Computed values

According to HSE06-D3(BJ)//r²SCAN+rVV10, the reaction SiH3Cl(g) → SiH3* + Cl* (dissociative adsorption) at two bonded surface atoms (bare Si and bare Si) on otherwise hydrogen-terminated Si(110) surface (lateral cell area of 1.25 nm²) (remark: not checked against measurements) has an E$_{ads}$ before reaction (negative = bound) of -0.51 eV and an E$_{rxn}$ (product vs. separated reactants) of -2.54 eV. At the HSE06-D3(BJ)//r²SCAN+rVV10 level, the etch step (*O)Si(CH3)3 + COF2(g) → (*O)SiF(CH3)2 + CH3(COF)(g) (COF2 replacing CH3) on α-cristobalite SiO2(101) with 2.4 OSiMe3 and 2.4 OH per nm² (1.63 nm² cell) (remark: not checked against measurements) shows an E$_{ads}$ before reaction (negative = bound) of -0.26 eV, an energy of the separated products relative to the separated reactants of -1.84 eV, an E$_{rxn}$ at the best site found, isolated reactants to isolated products of -2.14 eV and an energy of the adsorbed product state with respect to the separated reactants of -2.44 eV.